DFT results

Crystal & Case & Theory & Remark & Thermochemical threshold E$_{th}$(0 K) [eV] \\
\hline
gas-phase dissociative electron attachment e⁻ + WF6(thf) → WF5(thf)⁻ + F & thf: tetrahydrofuran & r2SCAN-D4//ωB97X-D3(BJ) & not checked against measurements & 2.95 \\